Computed values

Formula & Symmetry & Functional & Remark & ΔE$_f$ [eV per atom] \\
\hline
chromium tungsten molybdenum oxide (CrWMoO$_9$) & P2/m, no. 10 & PBE & - & -1.71 \\
lithium scandium aluminum oxide (Li$_2$ScAlO$_4$) & P$\bar{3}$m1, no. 164 & PBE & - & -2.62 \\
TiBiRu2O6 & R3 & PBE & - & -1.35 \\
yttrium scandium indium nitride (YScInN$_3$) & Imm2, no. 44 & r2SCAN & doubtful: it includes the strain energy of another functional's geometry & -1.35 \\
NiRh2O4 & Fd-3m & r2SCAN & not the ground state; doubtful & -0.90 \\
CaNi2V2O8 & R-3 & PBE+U & - & -2.19 \\
cobalt platinum iridium silicide (Co$_2$PtIrSi$_4$) & Pm, no. 6 & PET-OMat-S (machine-learned potential) & - & -0.61 \\
HfSnO4 & Cmmm & PBE & - & -2.51 \\